DFT results

β-Si3N4, vacancy–carbon complex (Va_N–C_Si), charge 0, spin 1/2, on the N site with 3 Si at a mean 1.73 Å, about Cs symmetry, nucleus: Si with 3 N at 1.75 to 1.77 Å, 3.28 Å from the atom with the most spin | HSE06 (remark: the isotropic part lacks core polarization) | ²⁹Si Fermi contact term -9.73 MHz | ²⁹Si anisotropic HFCC A_aniso (A∥ = A_iso + 2A_aniso) -1.37 MHz
methyl-functionalized amorphous SiO2 (model of SiOCH) with 2.8 Si-CH3/nm² and 1.4 OH/nm², (dimethylamino)trimethylsilane adsorbed, 1.45 nm² cell | optB88-vdW//r2SCAN+rVV10 (remark: not checked against measurements; one patch of a glass that a learned potential made; the slab may have a lower form) | energy change on adsorption of the intact molecule (negative if bound) -0.98 eV
the gas-phase dissociative ionization e⁻ + Al(NCO)3 → Al(NCO)2⁺ + NCO + 2 e⁻ | PBE0-D3(BJ)//ωB97X-D3(BJ) (remark: not checked against measurements) | thermochemical threshold at 0 K 12.87 eV
H12Si108 model of a-Si:H with 10% H, one H2 molecule | transition-state theory on rev-vdW-DF2 on r2SCAN+rVV10 geometries (remark: not checked against measurements; a learned potential made the glass; for the intact gas, which may also react with the glass; uncertain by an order of magnitude or more; a real film may be far more permeable; in some cells the gas only turns or shifts at the saddle, or the barrier is only a lower bound for its path) | dilute-gas permeability at 25 °C (log10 of the value in mol/(m s Pa), median of 5 cells) -35.6 | dilute-gas permeability at 200 °C (log10 of the value in mol/(m s Pa), median of 5 cells) -27.1 | dilute-gas permeability at 400 °C (log10 of the value in mol/(m s Pa), median of 5 cells) -22.8
bare amorphous InGaZnO4, C atom (bonded to H, 2 C and Hf; one of 5 alike) of intact adsorbed HfCp(NMe2)3, coverage 0.86 per nm² | PBEsol ΔSCF on r2SCAN+rVV10 geometries (remark: not checked against measurements; one small patch, and a learned potential made the glass) | C 1s core-level shift with respect to C bound to H, 2 C and Hf in gas-phase CpHf(NMe2)3 0.77 eV
anatase cell of 8 TiO2 units in which erbium replaces 2 of the titanium atoms and 1 oxygen atom is missing, lowest arrangement found, stress-free, space group P1, the ideal anatase cell's axes a ≤ b | PBEsol on r2SCAN+rVV10 geometries (remark: this method missed its lab check; the anatase cell is probably only metastable; the anatase cell is partly reconstructed) | ε_∞ along a 5.32 | ε_∞ along b 5.15 | high-frequency dielectric constant along c 5.34
SiBr3CH3 adsorbed on the Si-terminated NbSi2(10-12) surface | detailed balance with unit sticking on r2SCAN+rVV10//rev-vdW-DF2 (remark: the same calculation in rev-vdW-DF2 missed its lab check on binding energies) | log10 of the thermal desorption rate constant k_des in s⁻¹ at 200 °C 12.2 | log10 of the thermal desorption rate constant k_des in s⁻¹ at 300 °C 12.9 | log10 of the thermal desorption rate constant k_des in s⁻¹ at 400 °C 13.4
HfCp2Me2 adsorbed on 4H-SiC(0001), with one OH on each top Si atom, coverage 1.02 per nm², intact | r2SCAN+rVV10 (remark: an idealized termination) | E_def,surf 0.02 eV | adsorbate distortion energy 0.01 eV | interaction energy between the distorted adsorbate and distorted surface -0.66 eV | change in nonlocal dispersion energy on adsorption -0.49 eV
amorphous In-Ga-Zn oxide (In:Ga:Zn = 1:3:6), O atom (bonded to 1 Ga and 3 Zn; 3.93 Å from the defect) at interstitial H (charge +1; as a hydroxyl; nearest metals Ga at 2.4 Å, Zn at 2.4 Å, Zn at 2.6 Å, Ga at 3.2 Å and Zn at 3.4 Å) | LAK on r2SCAN geometries (remark: such values missed their lab check; a learned potential made the glass) | ¹⁷O quadrupolar coupling constant C_Q -2.35 MHz
amorphous In-Ga-Zn oxide (In:Ga:Zn = 3:1:2), O atom (bonded to 3 In and 1 Ga; 2.99 Å from the defect) at an O vacancy (charge 0; the missing O was bonded to 3 In; nearest metals In at 1.8 Å, In at 1.8 Å, In at 2.1 Å, Ga at 3.6 Å and Zn at 3.7 Å) | LAK on r2SCAN geometries (remark: such values missed their lab check; a learned potential made the glass) | ¹⁷O quadrupolar coupling constant C_Q 1.46 MHz
the reaction C2H6* → 2 CH3* on Ir(211) | rev-vdW-DF2 (remark: not checked against measurements) | reaction energy E_rxn, non-interacting separate adsorbates -0.82 eV
acetic acid adsorbed on Si(100)-(2×1), with one F on each dimer atom, coverage 0.85 per nm², reacted: 1 of its O on 1 Si, 1 of its C on 1 Si, inserted into a surface bond, and in the surface 1 Si-Si bond opened | HSE06-D3//r2SCAN+rVV10 (remark: not checked against measurements; other products may be lower) | reactive adsorption energy E_ads vs. gas-phase adsorbate (more negative = stronger binding) -1.29 eV
Si substituting for Al at the coincidence interface of NiAl(110) with Si-terminated 3C-SiC(111), one solute atom per 1.16 nm², matched at 10:14 surface cells, rotated by 10.9°, SiC strained by 1.4% and -0.6% | r2SCAN (remark: not checked against measurements; an idealized interface, with no sites tried inside the SiC; includes a transfer of charge that parted faces wouldn't have) | free-surface segregation energy E_seg^FS (solute on the SiC fracture surface, referenced to a substitutional site in bulk NiAl, negative if bound) 1.15 eV
gaseous ZnEt(NCO)⁺, doublet, cation of: ethyl(isocyanato)zinc | ωB97X-D3(BJ) | Hirshfeld charge on Zn 0.80 e | sum of Hirshfeld atomic charges over the CH2CH3 ligand 0.43 e | Hirshfeld charge on the isocyanato ligand -0.23 e | Zn Hirshfeld spin population 0.20 | spin population (Hirshfeld) of the ethyl fragment 0.74 | Hirshfeld spin population on the isocyanato ligand 0.06
monoclinic HfO2 (P21/c), As on Hf's site, charge 0, spin 1/2, about C1 symmetry, nucleus: O with 1 As at 1.81 Å and 2 Hf at 2.12 to 2.14 Å, 1.81 Å from the atom with the most spin | PBEsol on HSE06 geometries (remark: this charge is never the stable one) | isotropic part of the ¹⁷O hyperfine tensor -6.01 MHz | electron–nuclear dipolar coupling constant T for ¹⁷O (A∥ = A_iso + 2T) -8.87 MHz | oxygen-17 quadrupole coupling constant (QCC) -5.04 MHz | spin density integrated over the atom's Voronoi cell 0.052 electrons
outward migration of nitrogen at Ru(10-10), 1.4 N atoms/nm², from its most stable site up to 2.15 Å deep to that on the surface | rev-vdW-DF2 + harmonic transition-state theory (remark: almost no barrier, so only a formal rate) | log₁₀ rate constant (s⁻¹) at 200 °C 12.8 | log₁₀ rate constant (s⁻¹) at 300 °C 12.8 | log₁₀ rate constant (s⁻¹) at 400 °C 12.8